Simulation summary

monoclinic zirconium dioxide (P2_1/c), Sr_Zr center, charge -1, spin 1/2, about C1 symmetry, nucleus: Zr with 7 O at 2.05 to 2.25 Å, 3.14 Å from the atom with the most spin by r²SCAN on HSE06 geometries (remark: this charge is never the stable one) -> quadrupole interaction constant eQV_zz/h for zirconium-91 -20.3 MHz, spin density integrated over the atom's Voronoi cell -0.004 electrons
HfZrO4 (HZO) (Pc), Ta_Hf–V_O, polar orthorhombic phase, Hf and Zr in alternate (001) planes, charge 0, spin 1/2, on the O site with 2 Hf and 2 Zr at a mean 2.19 Å, about C1 symmetry, nucleus: Zr with 6 O at 2.07 to 2.36 Å, 3.27 Å from the atom with the most spin by PBEsol on HSE06 geometries (remark: not checked against measurements) -> quadrupole interaction constant eQV_zz/h for zirconium-91 -18.8 MHz